When intermetallic Ca$_2$Ag$_4$InAl$_3$ [P$\bar{4}$m2, #115] is calculated with r2SCAN, the modulus of the indium nuclear quadrupole coupling e²Qq/h is 76.4 MHz and the max. NQR freq. (In) is 12.7 MHz. We ran r2SCAN on Sr$_3$CuTa$_2$O$_9$ (strontium copper tantalum oxide) [C2/m, #12] and found that its magnetic moment is 0.00 μ_B/atom. We ran r2SCAN on Zn3GaAl12 [P4/mmm] and found that its 11 component of the elastic stiffness tensor in Voigt notation is 133 GPa, its 12 component of the elastic stiffness tensor in Voigt notation is 67.9 GPa, its 13 component of the elastic stiffness tensor in Voigt notation is 64.7 GPa, its 33 component of the elastic stiffness tensor in Voigt notation is 131 GPa, its 44 component of the elastic stiffness tensor in Voigt notation is 35.1 GPa and its 66 component of the elastic stiffness tensor in Voigt notation is 36.2 GPa. When CsInH (cesium indium hydride) [R$\bar{3}$m, #166] is calculated with r2SCAN+rVV10, the modulus of the indium nuclear quadrupole coupling e²Qq/h is 78.0 MHz, the max. NQR freq. (In) is 13.0 MHz, the main component V$_{zz}$ of the EFG tensor at H is 0.48 ×10²¹ V/m², the EFG asymmetry parameter η at the H site is 0.00, the modulus of the hydrogen nuclear quadrupole coupling e²Qq/h is 0.033 MHz and the max. NQR freq. (H) is 0.025 MHz. We ran r2SCAN on intermetallic TiVIrAl [F$\bar{4}$3m, #216] and found that its magnetisation μ$_{0M}$ is 0.60 T. When CuEuOTe [P4/nmm, #129] is calculated with r2SCAN, the volume per atom is 20.2 Å³/atom. We ran r2SCAN+U on NaMgFeS$_3$O$_{12}$ [R$\bar{3}$, #148] and found that its main component V$_{zz}$ of the EFG tensor at S is 1.99 ×10²¹ V/m², its EFG asymmetry parameter η at the S site is 0.83, its modulus of the sulfur nuclear quadrupole coupling e²Qq/h is 3.34 MHz and its max. NQR freq. (S) is 1.85 MHz. We ran r2SCAN on intermetallic LaCu$_4$Zn$_8$ [I4/mmm, #139] and found that its interband imaginary permittivity ε″ at 3 eV is 9.6 and its interband imaginary permittivity ε″ at 5 eV is 6.3. When NbW2MoS8 [Pmm2] is calculated with r2SCAN+rVV10, the main component V$_{zz}$ of the EFG tensor at Nb is -6.03 ×10²¹ V/m², the EFG asymmetry parameter η at the Nb site is 0.03, the modulus of the niobium nuclear quadrupole coupling e²Qq/h is 46.7 MHz, the max. NQR freq. (Nb) is 7.78 MHz, the main component V$_{zz}$ of the EFG tensor at Mo is -7.45 ×10²¹ V/m² and the EFG asymmetry parameter η at the Mo site is 0.09. When Ba$_2$NdBiO$_6$ (barium neodymium bismuth oxide) [C2/m, #12] is calculated with r2SCAN shifted to the HSE06 gap, the refractive index in the long-wavelength limit is 2.04, the high-frequency dielectric constant is 4.14, the refractive index n (λ = 589 nm) is 2.09, the zero-frequency electronic birefringence Δn(0) is 0.023, the birefringence at a wavelength of 589 nm is 0.024 and the ν$_d$ is 24. We ran r2SCAN on Sc4TiAs5 [I4/m] and found that its interband imaginary permittivity ε″ at 3 eV is 13 and its interband imaginary permittivity ε″ at 5 eV is 9.1. When PbHClF2 [P21/m, No. 11] is calculated with r2SCAN, the Pb 6s electron count per atom (filled states) is 2.0, the centroid of the occupied Pb 6s PDOS (E$_{VBM}$ = 0) is -4.98 eV, the Pb 6p electron count per atom (filled states) is 0.8, the centroid of the occupied Pb 6p PDOS (E$_{VBM}$ = 0) is -2.72 eV, the H 1s electron count per atom (filled states) is 0.3 and the centroid of the occupied H 1s PDOS (E$_{VBM}$ = 0) is -6.97 eV.